Q: What does HSE06 give for B2AsP in P-4m2, No. 115 (remark: doubtful: it includes the strain energy of another functional's geometry)?
A: The formation energy referenced to the F-43m phases of BP and BAs is 16.12 meV/atom.